When Mg+Ta co-substituted AlN in the zinc blende structure (cation site fractions: Mg 8.33%, Ta 4.17%) (zero stress, one Al42Mg4Ta2N48 special quasirandom structure (SQS)) is calculated with LDA (remark: not checked against measurements), the a-axis length is 4.388 Å.
We ran r²SCAN+rVV10 on rutile TiO2 with 1 Hf for Ti in 8 formula units ((101) film clamped to the lattice of IrO2, space group P-1, the ideal rutile cell's axes) (remark: not checked against measurements; for one orientation of the dopants) and found that its unit-cell dimension a is 4.646 Å, its unit-cell dimension b is 4.474 Å, its c lattice parameter is 2.999 Å, its formula unit volume Vfu is 31.16 Å3 and its maximum absolute deviation of the lattice angles α, β, γ from 90° is 1.2 degrees.
We ran LDA on a rutile TiO2/SnO2 (001) superlattice (alternating 3 and 3 cation planes, zero stress, space group Amm2, ideal rutile axes with a ≤ b) (remark: not checked against measurements) and found that its unit-cell dimension a is 4.636 Å, its unit-cell dimension b is 4.636 Å, its c lattice parameter is 3.071 Å, its formula unit volume Vfu is 32.99 Å3 and its maximum absolute deviation of the lattice angles α, β, γ from 90° is 0.2 degrees.
When polar orthorhombic (Pca21) Hf0.5Zr0.5O2 with Ce on 6.25% of the cation sites ((111) film at +1% biaxial strain, one quasi-random Hf15Zr15Ce2O64 cell) is calculated with r2SCAN (remark: not checked against measurements), the a-axis length is 5.307 Å, the cell length b is 5.103 Å and the c-axis lattice constant is 5.125 Å.